First-principles data

trigonal NiCuSb2 (10-10) surface (P-3m1, #164) by the study of adsorption in HSE06+D4 (starting from r2SCAN's structures) → E_ads(N) from HSE06+D4 2.17 eV
orthorhombic TiNiGe (101) surface (Pnma, #62) by the study of adsorption in HSE06+D4 (starting from r2SCAN's structures) → E_ads(N) from HSE06+D4 -2.42 eV, E_ads(O) from HSE06+D4 -2.75 eV, HSE06+D4 adsorption energy difference (N minus O) 0.329 eV